Simulation summary

| crystal | space group | case | theory | remark | result |
|---|---|---|---|---|---|
| CaMg$_2$Zn$_9$ | No. 12 | neutral Ca$_{Mg}$ defect, 36-atom cell | PBEsol | - | density of states within about 0.4 eV of the Fermi energy 0.297 states/eV per atom |
| PtVMoSe$_6$ | - | neutral Mo$_{Se}$ defect (next to 2 Mo and 1 Pt) in a sheet, 27-atom cell | MS-PBEl | - | density of states within about 0.4 eV of the Fermi energy 0.405 states/eV per atom |
| Zr$_2$Fe$_2$In | No. 127 | Ti$_{Zr}$ defect, 1 in 12 | r2SCAN+rVV10 | doubtful | density of states within about 0.4 eV of the Fermi energy 0.700 states/eV per atom; spin polarisation in the vicinity of the Fermi level -9.53 %; net μ$_{spin}$ per cell 19.77 μB; maximum local spin moment 2.360 μB |
| YbRu2P2 | I4/mmm | neutral Ru-on-P antisite, 25-atom cell | MS-B86bl | - | density of states within about 0.4 eV of the Fermi energy 0.542 states/eV per atom |